Crystal, Space group, System, Method, Remark, Result
Bi4Ta2O11, "P-1, no. 2", "Zr_{Ta} defect (site 1 of 2), 1 of 4 replaced", SCAN, -, total magnetic moment per cell 1 μ_B; largest single-site spin moment (m_max) 0.168 μ_B
W3MoS4Se2Te2, "P3m1, no. 156", "Mo_{Se}[0] defect (site 2 of 2), periodic cell with 36 atoms", rVV10, "doubtful: the moment doesn't fit the electron count, so bands are partly filled on this k-mesh", total magnetic moment per cell 1.827 μ_B; largest single-site spin moment (m_max) 1.238 μ_B
LiScI4, "C2/m, no. 12", "Te_{I} defect (next to 1 Li and 2 Sc), 1 of 24 replaced", TM, -, total magnetic moment per cell 1 μ_B; largest single-site spin moment (m_max) 0.388 μ_B
Sr3HfGe2O9, "P-3m1, no. 164", "Bi_{Ge} defect, 1 of 6 replaced", r2SCAN, -, total magnetic moment per cell 0.926 μ_B; largest single-site spin moment (m_max) 0.157 μ_B
YScAs2O8, "I-4m2, no. 119", "V_{As}[0] defect (site 2 of 2), periodic cell with 36 atoms", r2SCAN, -, total magnetic moment per cell 1 μ_B; largest single-site spin moment (m_max) 0.230 μ_B
InSiTe3, "P-31m, no. 162", "Bi_{Si} defect, 25% Bi-doped", mTASK, doubtful, total magnetic moment per cell 1 μ_B; largest single-site spin moment (m_max) 0.216 μ_B
GeBi4Te7, "P-3m1, no. 164", "Mo_{Ge} defect, 1 of 4 replaced", PBEsol, "doubtful: the moment doesn't fit the electron count, so bands are partly filled on this k-mesh", total magnetic moment per cell 3.688 μ_B; largest single-site spin moment (m_max) 3.012 μ_B
AgCrTiS4, "P2/m, no. 10", "Cd_{Cr} defect, 1 of 4 replaced", r2SCAN+rVV10, "doubtful: the moment doesn't fit the electron count, so bands are partly filled on this k-mesh", total magnetic moment per cell 8.406 μ_B; largest single-site spin moment (m_max) 2.830 μ_B
Al3P2As, "P3m1, no. 156", "Ge_{As} defect, 1 of 4 replaced", LDA, "doubtful: the moment doesn't fit the electron count, so bands are partly filled on this k-mesh", total magnetic moment per cell 0.554 μ_B; largest single-site spin moment (m_max) 0.066 μ_B
In2GaAlSb4, "P-4m2, no. 115", "Cd_{In} defect (site 2 of 3), 1 of 8 replaced", r2SCAN+D3(BJ), doubtful, total magnetic moment per cell 0.407 μ_B; largest single-site spin moment (m_max) 0.046 μ_B
CaMn2NAs, "Cmcm, no. 63", "V_{Ca}[0] defect, periodic cell with 30 atoms", r2SCAN, doubtful, total magnetic moment per cell 0.491 μ_B; largest single-site spin moment (m_max) 3.323 μ_B
SnGe2SiO8, Cmmm, "neutral Ge vacancy, 24-atom cell", rSCAN, -, total magnetic moment per cell 4 μ_B; largest single-site spin moment (m_max) 0.529 μ_B
paramontroseite vanadium(IV) oxide, -, "Ru_{V} defect, 12.5% Ru-doped", HSE06, doubtful, total magnetic moment per cell 5 μ_B; largest single-site spin moment (m_max) 1.062 μ_B
AgC4N3 (silver(I) tricyanomethanide), "Ima2, no. 46", "Ge_{N} defect (site 1 of 2), 1 of 12 replaced", r2SCAN+D3(BJ)-ATM, -, total magnetic moment per cell 1 μ_B; largest single-site spin moment (m_max) 0.069 μ_B
Zn3In2Se6, P3m1, "neutral Cu interstitial, 33-atom cell", rev-vdW-DF2, "doubtful: the moment doesn't fit the electron count, so bands are partly filled on this k-mesh", total magnetic moment per cell 0.761 μ_B; largest single-site spin moment (m_max) 0.042 μ_B
Ca4PrB3O10, "Cm, no. 8", "V_{B}[0] defect (site 1 of 2), periodic cell with 36 atoms", r2SCAN, -, total magnetic moment per cell 3 μ_B; largest single-site spin moment (m_max) 1.754 μ_B
In3Ga5P6As2, "R3m, no. 160", "V_{In}[0] defect (site 2 of 3), periodic cell with 48 atoms", r2SCAN, doubtful, total magnetic moment per cell 1 μ_B
CuBS2, I-42d, "Ti substituting for Cu, 25% Ti", r2SCAN, -, total magnetic moment per cell 2.932 μ_B; largest single-site spin moment (m_max) 1.622 μ_B
TaOCl2Br, C2/m, "S substituting for Cl (2-fold site), 1 in 12", optPBE-vdW, -, total magnetic moment per cell 1.002 μ_B; largest single-site spin moment (m_max) 0.513 μ_B
GaAlBN3, Cmc21, "neutral N interstitial, 24-atom cell", LDA, -, total magnetic moment per cell 1 μ_B; largest single-site spin moment (m_max) 0.263 μ_B
NaSr2InBr6, "R3, no. 146", "V_{Br}[0] defect (site 2 of 2), periodic cell with 30 atoms", LDA, -, total magnetic moment per cell 1 μ_B; largest single-site spin moment (m_max) 0.108 μ_B
SrS2 (strontium disulfide), "C2/c, no. 15", "N_{S} defect, 1 of 16 replaced", optPBE-vdW, -, total magnetic moment per cell 1 μ_B; largest single-site spin moment (m_max) 0.408 μ_B
titanite-type CaGe2O5, "C2/c, no. 15", "Fe_{Ge} defect (6-fold site), 1 of 8 replaced", r2SCAN, -, total magnetic moment per cell 4 μ_B; largest single-site spin moment (m_max) 3.184 μ_B
LiNi2IO6, "R3, no. 146", "V_{I}[0] defect, periodic cell with 40 atoms", mTASK, "doubtful: the run may have ended in a false, metastable or unconverged electronic or spin state", total magnetic moment per cell 7 μ_B
wurtz-stannite Cu2CdSiS4, -, "vanadium-on-cadmium substitution, 1 of 4 replaced", r2SCAN, -, total magnetic moment per cell 3 μ_B; largest single-site spin moment (m_max) 2.480 μ_B
Sr2ZrMnO6, "Fm-3m, no. 225", "K_{Sr} defect, 1 of 8 replaced", r2SCAN-L, "not the ground state; doubtful: the moment doesn't fit the electron count, so bands are partly filled on this k-mesh", total magnetic moment per cell 12.19 μ_B; largest single-site spin moment (m_max) 2.580 μ_B
NbNi3Se4, "P-43m, no. 215", "Pt_{Ni} defect, 1 of 12 replaced", r2SCAN, "doubtful: the moment doesn't fit the electron count, so bands are partly filled on this k-mesh", total magnetic moment per cell 11.64 μ_B; largest single-site spin moment (m_max) 0.821 μ_B
stannite-type copper zinc tin sulfide, -, "Ti_{Cu} defect, 1 of 8 replaced", PBEsol, "doubtful: the moment doesn't fit the electron count, so bands are partly filled on this k-mesh", total magnetic moment per cell 0.519 μ_B; largest single-site spin moment (m_max) 0.265 μ_B
wolframite-type magnesium molybdate, -, "Ag_{Mo} defect, 25% Ag-doped", MS1, -, total magnetic moment per cell 1 μ_B; largest single-site spin moment (m_max) 0.396 μ_B
Mo5Se8Te2, -, "Sc_{Mo} defect (site 4 of 5) in a sheet, 20% Sc-doped", r2SCAN+rVV10, "doubtful: the moment doesn't fit the electron count, so bands are partly filled on this k-mesh", total magnetic moment per cell 1.284 μ_B; largest single-site spin moment (m_max) 0.760 μ_B
CaNi8, "I4/mmm, no. 139", "V_{Ni}[0] defect (next to 1 Ca and 11 Ni), periodic cell with 27 atoms", HSE06, -, total magnetic moment per cell 16.88 μ_B; largest single-site spin moment (m_max) 0.897 μ_B
BiCrF6, R-3, "neutral F vacancy, 32-atom cell", PBEsol, -, total magnetic moment per cell 13 μ_B; largest single-site spin moment (m_max) 3.038 μ_B